DFT results

Q: What does r²SCAN+rVV10 give for a C atom (in C8H13Pt; bonded to H, 2 C and Pt; one of 4 alike) of reacted Pt(MeCp)Me3 (split into C8H13Pt (on Ge) and CH3 (on Ge)) on bare Ge(100), with buckled dimers (p(2×2)) (coverage 0.78 per nm²) (remark: other products may be lower)?
A: The carbon–hydrogen bond length is 1.08 Å, the length of the shortest carbon–carbon bond is 1.42 Å, the longest C-C bond distance is 1.43 Å, the carbon–platinum bond length is 2.37 Å and the z − z(top heavy atom of the adsorbate-free surface) is 3.5 Å.

Task: estimate the r²SCAN+rVV10 result for a C atom (bonded to 2 H, O and C; one of 4 alike) of intact adsorbed Si(OEt)4 on pristine (001) facet of C54-type TiSi₂ (0.64 nm⁻² coverage) (remark: the thin slab distorts; the surface is metastable, as it has a lower form).
Answer: carbon–hydrogen bond length 1.10 Å, carbon–oxygen bond length 1.42 Å, carbon–carbon bond length 1.51 Å and z − z(top heavy atom of the adsorbate-free surface) 3.4 Å